Calculated properties

Crystal; Space group; Case; Method; Remark; Result
TiSi2; Cmcm; C49 structure, axes a < c < b, in tension along [100], other stresses relaxed; DFT (r2SCAN); past the first instability in r2SCAN; "strain energy (at 15% tensile strain) 180.2 meV/atom; strain energy (at 17.5% tensile strain) 228.8 meV/atom; strain energy (at 20% tensile strain) 277.2 meV/atom; strain energy (at 22.5% tensile strain) 322.9 meV/atom"
GeTe; R3m; polar rhombohedral, (10-11) plane sheared in the [-12-10] direction, all other stresses relaxed to zero; DFT (r2SCAN); -; "strain energy (at 1.4% shear strain) 0.7 meV/atom; strain energy (at 2.4% shear strain) 2.0 meV/atom; strain energy (at 3% shear strain) 3.0 meV/atom; strain energy (at 3.5% shear strain) 4.2 meV/atom; strain energy (at 4.4% shear strain) 6.4 meV/atom; strain energy (at 5.2% shear strain) 9.3 meV/atom"
NiSi; Pnma; MnP type, b < a < c, under hydrostatic tension; DFT (r2SCAN); past the first instability in r2SCAN; "strain energy (at 8% mean linear strain) 287.3 meV/atom; strain energy (at 10% mean linear strain) 416.2 meV/atom; strain energy (at 12% mean linear strain) 532.6 meV/atom"
Mo₂C; Pbcn; ζ-Fe₂N-type structure (a < c < b), uniaxial tension along [001], other stresses relaxed; DFT (r2SCAN); past the first instability in r2SCAN; "strain energy (at 15% tensile strain) 242.6 meV/atom; strain energy (at 17.5% tensile strain) 306.7 meV/atom; strain energy (at 20% tensile strain) 371.4 meV/atom; strain energy (at 22.5% tensile strain) 435.8 meV/atom; strain energy (at 25% tensile strain) 498.6 meV/atom; strain energy (at 27.5% tensile strain) 558.7 meV/atom"
CuZn; Pm-3m; in shear on (112) along [-1-11], other stresses relaxed; DFT (r2SCAN); -; "strain energy (at 1.4% shear strain) 0.1 meV/atom; strain energy (at 3.5% shear strain) 0.5 meV/atom; strain energy (at 4.4% shear strain) 0.9 meV/atom; strain energy (at 5.2% shear strain) 1.2 meV/atom; strain energy (at 5.7% shear strain) 1.4 meV/atom; strain energy (at 6.1% shear strain) 1.6 meV/atom"
RuO₂; P4₂/mnm; rutile structure, uniaxial tensile stress along [001]; DFT (r2SCAN); -; "strain energy (at 1% tensile strain) 1.4 meV/atom; strain energy (at 2.5% tensile strain) 8.9 meV/atom; strain energy (at 5% tensile strain) 35.1 meV/atom; strain energy (at 7.5% tensile strain) 77.1 meV/atom; strain energy (at 10% tensile strain) 132.9 meV/atom; strain energy (at 12.5% tensile strain) 200.1 meV/atom"
InN; P6₃mc; hexagonal wurtzite, tensile loading parallel to [10-10], cell otherwise free to deform; DFT (r2SCAN); -; "strain energy (at 15% tensile strain) 162.7 meV/atom; strain energy (at 16.2% tensile strain) 187.9 meV/atom; strain energy (at 16.9% tensile strain) 200.9 meV/atom; strain energy (at 17.2% tensile strain) 207.4 meV/atom"
CoSn; P6/mmm; CoSn-type crystal, [-12-10] shear loading on (0001), cell otherwise free to relax; DFT (r2SCAN); run without spin, though a magnetic state lies lower at the highest stress; "strain energy (at 1.4% shear strain) 0.8 meV/atom; strain energy (at 3.5% shear strain) 5.1 meV/atom; strain energy (at 7% shear strain) 20.0 meV/atom; strain energy (at 10.5% shear strain) 44.2 meV/atom; strain energy (at 14% shear strain) 76.3 meV/atom; strain energy (at 17.5% shear strain) 114.6 meV/atom"